First-principles data

According to EAM (force field), Ta4Mo3 (I4mm) (remark: without LO-TO splitting) has a maximum zone-center phonon frequency (no LO-TO splitting) of 211 cm-1. According to SevenNet-l3i5 (machine-learned potential), Co3Ni5Sn4 (P3m1, No. 156) (remark: without LO-TO splitting) has a maximum zone-center phonon frequency (no LO-TO splitting) of 238 cm-1. According to r2SCAN+D3(BJ), C4H4O2 (P-1, No. 2) (pressurized to 4 GPa) (remark: without LO-TO splitting) has a maximum zone-center phonon frequency (no LO-TO splitting) of 3155 cm-1. At the PET-OMat-S+D3(BJ) (machine-learned potential) level, ordered Ti0.5Zr0.5S1.75Se0.25 (P3m1, No. 156) (remark: without LO-TO splitting) shows a maximum zone-center phonon frequency (no LO-TO splitting) of 364 cm-1. At the GGA-PBEsol level, ordered Si0.5Sn0.5 (P6_3mc, No. 186) (remark: without LO-TO splitting) shows a maximum zone-center phonon frequency (no LO-TO splitting) of 345 cm-1. According to SevenNet-l3i5 (machine-learned potential), AgCu2HfSe4 (I-42m, No. 121) (remark: without LO-TO splitting) has a maximum zone-center phonon frequency (no LO-TO splitting) of 203 cm-1. According to r2SCAN+D3(BJ), C5H7N3O3 (P2_1/c, No. 14) (pressurized to 4 GPa) (remark: without LO-TO splitting) has a maximum zone-center phonon frequency (no LO-TO splitting) of 3253 cm-1. At the PET-OMat-S (machine-learned potential) level, Ba2CaSb2 (P-3m1, No. 164) (remark: without LO-TO splitting) shows a maximum zone-center phonon frequency (no LO-TO splitting) of 126 cm-1.